LiTlOsBr6 in P-31c
functional: r²SCAN+rVV10
VB1–VB2 splitting in the spin channel of the VBM: 0.35 eV